Calculated properties

When the initial uptake of MoCl5 after the inhibitor N,N-dimethylaniline (100 Pa; a full layer wherever it stays) on uncovered Mo(110) vs. NH2/NH-terminated amorphous Si3N4 (4.3 and 4.3 per nm² respectively) (gas-phase precursor at a pressure of 10 Pa) is calculated with transition-state theory on rev-vdW-DF2//r²SCAN+rVV10 (no better than guessing on published processes) (remark: this method missed its lab check on sticking probabilities; first steps on ideal surfaces, not a film's selectivity; one patch of a glass that a learned potential made; the slab has a lower form; this approach missed its lab check on selectivity; uptake on Mo(110) may be too high; uptake on Si3N4 may be too high), the log10 uptake rate on Mo(110) minus log10 uptake rate on Si3N4 at 250 °C is 0.0.